Simulation summary

1. BNH glass (atomic ratio B:N:H = 51:41:8, ρ = 2.849 g/cm³): r2SCAN+rVV10 (remark: a learned potential made the glass) P 7.4 GPa